Calculated properties

Ba3AlSb3 (space group Cmce) was studied in HSE06 + SOC, where its thermoelectric power of the undoped crystal at 600 K equals -23 uV/K.
Within HSE06 + SOC, Cu2GeO3 (space group Cc) is found to have an intrinsic thermopower along the most conductive direction at 900 K of -712 uV/K, a S (undoped, second-best conducting axis, 900 K) of -900 uV/K and a 900 K undoped thermopower along the axis of third-highest σ of -572 uV/K.